Simulation summary

crystal; symmetry; functional; result
YbMgGa4; P-6m2; PBEsol + SOC; "free-carrier plasma frequency 3.1 eV; Fermi-surface rms of the electron group velocity 0.44 ×10⁶ m/s; ω_log 13 meV; coupling-weighted RMS phonon energy 16 meV; EPC constant λ × second moment of the phonon energy ⟨ω²⟩ 45 meV²; energy below which phonons contribute 50% of the EPC constant λ 13 meV"
orthorhombic calcium chloride; Pnnm; r²SCAN+rVV10; shortest Ca–Cl distance 2.73 angstrom